r2SCAN-L run on W2Ga3 (P-1) finished: V/N = 15 Å³ per atom
r2SCAN run on Cu4AgAl (C2/m) finished: θ_D from elastic constants = 310.1 K
HSE06+BSE run on C10H18Br2N4S2Sn (P-1), +2.4% uniaxial strain parallel to [010] finished: index of refraction at 589 nm (excitons included) = 2.053
OFR2 run on SnTiMoS6 (P3m1), on the lattice of SnZrMoS6 finished: D(E) averaged from about 0.2 eV below to about 0.2 eV above E_F = 0.276 states/eV per atom
mBJ run on ScGeTaO6 (P42nm) finished: electron effective mass m* = 1.72 m_0
TM run on GeMgSe2 (Cmc2_1) (remark: doubtful: the gap is so narrow that the bands may be inverted) finished: electron effective mass m* = 0.14 m_0
r2SCAN+D3(BJ) run on RuGaCl6 (R-3) finished: V/N = 20 Å³ per atom
PET-OMat-S (machine-learned potential) run on Ti2AgAl3 (P6_3/mmc) finished: shear modulus (VRH average) = 67.33 GPa, polycrystalline Young's modulus (Hill) = 168.4 GPa, elastic tensor component C11 = 210.9 GPa, elastic tensor component C12 = 60.36 GPa, elastic tensor component C13 = 64.30 GPa, elastic tensor component C33 = 213.0 GPa
HSE06 run on MgTiBr6 (R-3) finished: calculated smallest valence-to-conduction band gap at the same k-point = 2.366 eV, harmonic mean of the directional hole effective masses = 0.637 m_0, shear modulus (VRH average) = 16.98 GPa, polycrystalline Young's modulus (Hill) = 40.59 GPa, elastic tensor component C11 = 38.87 GPa, elastic tensor component C12 = 5.95 GPa
HSE06 run on CaLaSn4 (F-43m) finished: E_form = -0.4 eV/atom
PBEsol run on Ca2Cd3Cu2 (C2/m), (001) in-plane biaxial strain of +0.8% finished: D(E) averaged from about 0.2 eV below to about 0.2 eV above E_F = 0.465 states/eV per atom, total energy per atom referenced to zero strain = 0.620 meV/atom, mean in-plane stress (negative in compression) = 0.573 GPa
SevenNet-l3i5 (machine-learned potential) run on MgAu2SnS4 (P-42m) finished: E_form = -0.3 eV/atom
PBEsol run on Sr2SbI (R-3m) (remark: without LO-TO splitting) finished: highest Γ-point phonon frequency = 136 1/cm
r2SCAN run on SnGe5 (Cm), at a pressure of 1 GPa finished: length of lattice vector a = 15.25 Å, b lattice parameter = 4.081 Å, lattice parameter c = 9.770 Å, D_calc = 5.473 g/cm³, nearest-neighbor distance averaged over all atoms = 2.476 Å, distance from germanium to the closest atom in its first coordination shell = 2.423 Å
rev-vdW-DF2 run on InOBr (Pmmn), constrained to the TlOBr lattice finished: bulk elastic modulus = 21 GPa
LC-ωPBE run on WAlO4 (C2/m) finished: calculated smallest valence-to-conduction band gap at the same k-point = 7.841 eV, median ħω of optical transitions = 15.40 eV